When GaAlS2Te (Cc, monoclinic) is calculated with MS1, the mixing energy relative to Ga2S2Te and Al2S2Te in the I41md structure is -1.278 meV atom⁻¹.